When a suspended 0.44 nm diameter [100]-oriented nanowire of Mo (space group Im-3m, no. 229) (3 atoms per unit cell, T = 300 K, transport along the wire axis) is calculated with RPBE on rescaled r²SCAN geometries (remark: not checked against measurements; partly reconstructed from the ideal cut; very sensitive to the Fermi level), the ballistic conductance is 1.20 G₀, the ballistic conductance per cross-sectional area is 0.616 ×10¹⁵ S/m², the ratio to the bulk's ballistic conductance per area is 0.494, the ratio to the bulk's conductivity (at the same constant relaxation time) is 0.221 and the share of the ballistic conductance in the majority spin channel is 48 %. We ran RPBE//r²SCAN+rVV10 on the reaction 1/2 Br2(g) → Br(surface) on initially bare Si0.5Ge0.5(100), with buckled dimers (p(2×2)), after adsorbing 3.3 Br per nm² (1.23 nm² cell) (remark: r2SCAN+rVV10 missed its lab check on metals; one random arrangement of the alloy) and found that its mean reaction energy (from zero up to this coverage) is -1.78 eV and its mean reaction energy (from 1.6 per nm² up to this coverage) is -1.83 eV. We ran CCSD(T)//ωB97X-D3(BJ) on the gas-phase ion-pair formation e⁻ + tBuNHNH2 → CH3C(CH2)(CH3)NHNH2⁺ (rearranged) + H⁻ + e⁻ (parent molecule: tert-butylhydrazine) (remark: not checked against measurements) and found that its thermochemical threshold energy at 0 K is 8.38 eV. When a wurtzite-phase Al0.67Sc0.33N(0001) layer between two vanadium (001) contacts held at the same potential (8 cation planes thick, ordered alloy with zigzag chains of the rarer cation, bcc V strained to fit the film, single domain, at the interface that the polarization points toward) is calculated with r²SCAN+rVV10 (remark: not checked against measurements; the electrode is strained by up to 5.4%; an interface reacted), the distance from the film's outermost cations to the electrode's first plane is 2.18 Å, the buckling of the electrode's first plane is 0.33 Å, the Bader charge of the nearer half of the electrode is 5.56 e/nm², the mean Bader charge of the film's outermost N is -2.12 e and the greatest height of the film's N beyond its outermost cations is 1.93 Å. We ran r²SCAN+rVV10 on the etch step (*C)3SiH + CF3(g) → (*C)3Si• + CHF3(g) (CF3• taking H) on (0001) face of 4H-SiC with one hydrogen atom bonded to every surface silicon atom (0.98 nm² slab model) (remark: this method missed its lab check on barriers; on the hexagonally stacked one of this polytype's two terraces; semilocal DFT tends to lower or remove radicals' barriers) and found that its activation barrier (from the adsorbed state) is 0.13 eV, its transition-state energy (relative to the separated reactants) is -0.04 eV, its reverse barrier (from the adsorbed products) is 0.80 eV and its overall barrier (largest rise from any state to a later one, desorption included) is 0.15 eV. We ran PBEsol on WSi2 (space group I4/mmm, no. 139) (C11b, compression ∥ [100], all other σij = 0) (remark: not checked against measurements; in r2SCAN an instability sets in before the peak) and found that its ideal compressive strength (first peak of the true stress) is 52.8 GPa and its engineering compressive strain at the peak stress is 13.6 %. When an H atom (of a hydroxyl; nearest O at 1.006 and 1.66 Å; its O has Zn at 2.04 Å (which has 4 O), In at 2.17 Å (5 O), In at 2.25 Å (6 O)) at interstitial H (charge -1; as a hydroxyl; nearest metals Zn at 2.7 Å, In at 2.8 Å, In at 2.8 Å, In at 2.8 Å and Zn at 2.9 Å) in amorphous 5:1:3 indium-gallium-zinc oxide is calculated with LAK on r²SCAN geometries (remark: such values missed their lab check, which had only other elements; a learned potential made the glass; it may ionize in a larger cell; metals trap two of the electrons, and in HSE06 such forms are almost never as stable as charge +1; includes a lasting rearrangement of the glass), the quadrupole coupling C_Q of ²H is 0.178 MHz and the field-gradient asymmetry η is 0.03. We ran HISS on a trivalent carbon defect bonded to three silicon atoms near the interface of SiO2 on the polar faces of 4H-SiC (0.8 Å into the 4H-SiC from interface 2, the C face, (000-1), of 4H-SiC against SiO2, total charge +1, reaction: C-H + H in a bond of the channel → bare C + H2) (remark: one path at one site in one model; an end point may not be fully relaxed; the path dips below its start; the same calculation in HSE06 missed its lab check) and found that its energy of the initial state relative to the neutral dangling bond alone, H2 in the gas and a hole at the valence edge of 4H-SiC is -1.83 eV.